DFT results

[ωB97M-V//ωB97X-D3(BJ)] gas-phase dissociative electron attachment e⁻ + In(vinyl)2 → In(vinyl)⁻ + C2H3 (remark: not checked against measurements): minimum energy thermochemically required for the reaction at 0 K = 1.20 eV
[rev-vdW-DF2] CH2CHCH(ads) → CHCHCH(ads) + H(ads) on NiSi(111) with mixed Ni/Si termination: length of the breaking C-H bond in the transition state = 1.58 Å, magnitude of the imaginary frequency at the transition state in the rigid-slab approximation = 769 cm-1, net charge on the adsorbate at the saddle point (Bader partitioning) = -1.75 e, ZPE correction to the forward barrier = -0.18 eV
[r2SCAN ΔSCF on r2SCAN+rVV10 geometries] Si(100)-p(2×2) (clean, buckled dimers), C atom (bonded to H, 2 C and Co; one of 4 alike) of intact adsorbed CoCp(CO)2, adsorption density 0.85 nm⁻² (remark: not checked against measurements; partly dissociated, with a bond stretched by over 18%): initial-state part of the C 1s shift (relative to C bonded to H, 2 C and Co in gaseous CoCp(CO)2) = 0.99 eV
[binary-encounter-Bethe (BEB) theory on Hartree-Fock orbitals with an ωB97M-V threshold] gaseous GaH(NMe2)2, name: bis(dimethylamido)hydridogallium (remark: not checked against measurements): total ionisation cross section σ_ion for 50 eV electrons = 17.4 Å², total ionisation cross section σ_ion for 70 eV electrons = 18.6 Å², total ionisation cross section σ_ion for 100 eV electrons = 18.3 Å², total ionisation cross section σ_ion for 200 eV electrons = 14.8 Å², total ionisation cross section σ_ion for 500 eV electrons = 8.90 Å², total ionisation cross section σ_ion for 1000 eV electrons = 5.50 Å²
[HSE06 ΔSCF] HfO2/SiO2 on Si(110), Si atom (bonded to 1 O at 1.96 Å and 3 Si at 2.33 to 2.44 Å; 0.0 Å from the defect's centre; 0.5 Å into the Si from the Si/SiO2 interface at the channel's upper face) at a Si dangling bond (backed by three Si, a centre of the Pb family) (charge +1; 0.5 Å into the Si from the Si/SiO2 interface at the channel's upper face) in a stack (remark: atoms' shifts narrowly missed their lab check; one small model of the interface; the frozen core made Si's shifts 12% too large in test molecules): defect-induced shift in the Si 2p binding energy of the same atom = 1.92 eV
[r2SCAN+rVV10] Se-site N2 substitutional in a freestanding trigonal-prismatic (2H) MoSe2 monolayer (remark: the same atoms are lower as another defect; not checked against measurements): formation energy of the neutral defect relative to gas-phase N2 and solid Se = 2.91 eV
[HISS] C dangling bond (backed by three Si, a C adatom over a second-layer C) near the interface of nitrided SiO2 on the polar faces of 4H-SiC, 0.4 Å into the amorphous SiO2 from interface 1, the Si face, (0001), of 4H-SiC against nitrided SiO2 (remark: one site in one model; the same calculation in HSE06 missed its lab check): effective correlation energy U_eff at charge state 0 = 0.85 eV
[r2SCAN + defect scattering theory] Al3Nb in I4/mmm, Si on Al's site, the 2b Al site, D022 structure (remark: not checked against measurements; only the initial slope, as a whole at.% may add far less; may not be converged with the cell's size): orientationally averaged specific residual resistivity (dilute limit) = 14.3 μΩ cm per at.%, Δρ_0,a/c in the dilute limit = 15.1 μΩ cm per at.%, specific residual resistivity along the c axis (dilute limit) = 12.7 μΩ cm per at.%
[ωB97M-V/C-PCM//B3LYP-D4] the aqueous cleavage of the In-O bond of [In(OH)3-OSi(OH)3]⁻ (a cluster model of a silicate of In) by water, 3 further explicit waters, in pure water, hydrolysis (remark: this method missed its lab check; the change with temperature is unreliable; the metal has fewer neighbors than in many solids, so may react far more easily than its film; the metal may hold too few waters; ωB97M-V's barriers on metals are below measured ones; forms with a further bridge, which can be much lower, were left out): per-bond log10 TST rate (rate in s⁻¹) in water alone at T = 80 °C = 9.6, per-bond log10 TST rate (rate in s⁻¹) in water alone at T = 160 °C = 8.4
[rev-vdW-DF2] Mo(NH3)Cl4/β-Mo2N(001) (mixed Mo/N termination) (remark: this method missed its lab check): formation energy relative to Mo(s), HCl(g), NH3(g) and H2(g) = -7.50 eV
[r2SCAN+rVV10] hydrogenated amorphous silicon nitride (SiN:H) with 20% H (modelled as Si44N62H26), reaction Si-H + CH3OH → Si-OCH3 + H2 of one molecule with one Si-H bond, at one 1.48 Å bond picked for a low transition state, with the attacked Si bonded to 1 H and 3 N, and the leaving H to 1 Si (remark: not checked against measurements; the glass is a bond-switching model): insertion energy of the intact molecule from the gas phase to a site beside the bond in the empty glass = -0.86 eV
[rev-vdW-DF2] H2O2 on the bare Ta-terminated θ-TaN(0001) surface, coverage 1.12 per nm², reacted: split into 2 × OH (on Ta), 1 O-O bond opened (remark: the same calculation in r2SCAN+rVV10 missed its lab check; the surface is metastable, as it has a lower form): E_ads for reactive adsorption from the gas phase (negative if exothermic) = -8.29 eV
[HSE06 on r2SCAN geometries] amorphous In-Ga-Zn-O (In:Ga:Zn = 5:1:3), O atom (neighbours Zn at 1.98 Å (which has 4 O), In at 2.15 Å (6 O), In at 2.20 Å (6 O); 2.67 Å from the defect) at interstitial H (charge -1; as H on metal; nearest metals Zn at 1.7 Å, In at 1.8 Å, Zn at 2.6 Å, Zn at 3.1 Å and Ga at 3.2 Å) (remark: such values missed their lab check; a learned potential made the glass; usually not the lowest form at this charge): oxygen-17 quadrupolar coupling C_Q = 5.28 MHz, asymmetry η_Q of the quadrupole coupling tensor = 0.17
[optB88-vdW//r2SCAN+rVV10] 2×1 reconstruction of the Si0.5Ge0.5 (100) surface terminated with one chlorine per dimerized atom, reaction Cl* + SiH3Me → H* + SiH2MeCl (SiH3Me = methylsilane), 1.22 nm² supercell (remark: not checked against measurements; one random arrangement of the alloy): reaction energy to the adsorbed products, relative to the separated reactants = -0.37 eV, ΔE_rxn (separated reactants → separated products) = -0.24 eV, E_des of the gaseous product = 0.12 eV
[ωB97X-D3(BJ)] gaseous IrH2Cl⁺, doublet, cation of: chlorodihydridoiridium: Hirshfeld charge on Ir = 0.66 e, q_Hirshfeld per H atom = 0.09 e, Hirshfeld charge on Cl = 0.17 e, Hirshfeld spin density on Ir = 0.72, Hirshfeld spin population ρ_spin of each H = 0.00, Hirshfeld spin density on Cl = 0.28
[r2SCAN on PBEsol geometries] elemental rhodium in Fm-3m, #225, Si randomly substituted for Rh, c = 5.8/100 per lattice site: density of states at the Fermi level = 1.1 states/(eV atom)
[ωB97X-D3(BJ)] gaseous Al(iBu)3⁺, doublet, cation of: triisobutylaluminium (TIBA): length of the shortest bond between central Al and ligand C = 1.930 Å, longest center-to-ligand Al–C distance = 2.227 Å, smallest angle subtended at aluminum by two bonded carbon atoms = 103 deg, largest carbon–aluminum–carbon bond angle = 149 deg
[LDA] polar Pca2₁ phase of Hf0.5Zr0.5O2 with 12.5 cat.% Y and 12.5 cat.% Ta, stress-free, one SQS (Hf12Zr12Y4Ta4O64), homogeneous switching, polar layers become spacers and spacers become polar (remark: not checked against measurements): energy of the polarization-reversed state with respect to the starting state, for a fixed dopant arrangement = -7.2 meV per formula unit, P_sp (half the switching charge along c) = 55.6 μC cm⁻²
[HSE06] anatase titanium(IV) oxide in I41/amd, #141, interstitial Ta (remark: this charge state isn't settled): nearest-neighbour Ta–O distance, charge state +5 = 1.85 Å, nearest-neighbour Ta–O distance, charge state +4 = 1.88 Å, nearest-neighbour Ta–O distance, charge state +3 = 2.00 Å
[r2SCAN+rVV10] monolayer MoS2 with an adsorbed Al_6 cluster, lowest-energy 3D or upright configuration: shortest Al-Al distance in the cluster = 2.55 Å, min. distance to a surface sulfur atom = 2.58 Å, Bader net charge on the supported cluster (positive = electron-deficient) = 1.81 e, m_s of the cluster (Hirshfeld, net) = 0.0 μ_B, metal–support adhesion energy of the whole cluster, with the free cluster held in its adsorbed shape (positive if bound) = 2.01 eV
[HSE06] an O vacancy near the interface of amorphous SiO2 on amorphous InGaZnO4, 0.1 Å into the amorphous SiO2 from interface 2, at a site bonded to 2 In + 1 Si, Fermi level at the VBM of amorphous InGaZnO4, against O2 molecules (remark: one site in one model; a nearby site is lower; a lower state of another sort isn't counted; not checked against measurements): defect formation energy E_f for q = +2 = 0.77 eV
[r2SCAN+rVV10//rev-vdW-DF2] step in which adsorbed CH2CHO and adsorbed O react to give adsorbed CH2CO and adsorbed OH on Mo(110) (remark: not checked against measurements): reaction energy E_rxn, non-interacting separate adsorbates = 0.85 eV
[detailed balance with unit sticking on rev-vdW-DF2] TaBr4(ads) on Al3Ta(110) with Al termination (remark: this method missed its lab check on binding energies): log₁₀ of the desorption rate coefficient in s⁻¹ at 200 °C = -17.1, log₁₀ of the desorption rate coefficient in s⁻¹ at 300 °C = -10.9, log₁₀ of the desorption rate coefficient in s⁻¹ at 400 °C = -6.6
[r2SCAN+rVV10] an adatom of Cl on free-standing monolayer GaS (remark: not checked against measurements): binding energy of the free neutral atom to the sheet (positive if bound) = 1.26 eV